First-principles data

revTPSS gives Cd4SnS3Se2 (space group I4/mmm) (at 1 GPa) a density of states within about 0.2 eV of the Fermi level of 0.104 states/eV per atom. rev-vdW-DF2 gives Hf2WS2Se4 (space group P3m1) (+2.4% uniaxial strain along [1-100]) a lattice constant a of 3.532 Å, a lattice constant c of 19.71 Å, a density of 7.298 g/cm³, a mean distance to the nearest neighbour of 2.600 Å, a shortest distance from W to its first shell of neighbours of 2.493 Å and a longest distance from W to its first shell of neighbours of 2.526 Å. HSE06 gives KNaSr2Cl6 (space group R3) (-2.4% biaxial strain in the (10-10) plane) a lattice constant c of 19.27 Å, a density of 2.417 g/cm³, a mean distance to the nearest neighbour of 2.868 Å, a shortest distance from Cl to its first shell of neighbours of 2.822 Å, a longest distance from Cl to its first shell of neighbours of 3.240 Å and a strain normal to the (10-10) plane of 2.564 %. HSE06 gives Mg₆MnAs₂ (magnesium manganese arsenide) (space group P6̄2m) (-1.5% uniaxial strain along [0001]) a net magnetic moment of 0.46 μB/atom. PBEsol gives PdCo₄ intermetallic (space group I4/m) a largest spin moment on one atom of 1.690 μB. vdW-DF-C09 predicts that Cd2Zn3SeSTe3 (space group Cm) (remark: doubtful: it includes the strain energy of another functional's geometry) has an energy relative to the Cm order with 67% unlike pairs of -7.389 meV/atom. AM05 predicts that HgZr₂Mo intermetallic (space group P4/mmm) (on the lattice of MgZr2Mo) has a computed band gap of 0.00 eV. PBEsol gives Pb3MoO6 (space group C2/m) (-3% biaxial strain in the (001) plane) an onset of strong absorption (10 per μm) of 2.003 eV, a reflectance at 589 nm of 35.58 %, a refractive index at 589 nm of 3.847, an extinction coefficient at 589 nm of 0.628, a refractive index at 193 nm of 2.056 and an extinction coefficient at 193 nm of 1.406. r2SCAN gives CdHg₂S₃ (cadmium mercury sulfide) (space group Cc) a hole mass (harmonic mean over directions) of 0.121 m_e and a median energy of the optical transitions of 3.932 eV. vdW-DF predicts that CaO₆SeTi (space group P3̄1m) has a computed band gap of 0.00 eV. HSE06+D3 predicts that C₂₆H₁₈Se₂ (space group P1̄) (at 4 GPa) (remark: doubtful) has a hole mass (harmonic mean over directions) of 2.451 m_e. vdW-DF2 predicts that Ca3Sn2GeF18 (space group R32) has a mean electron effective mass of 0.72 m_e.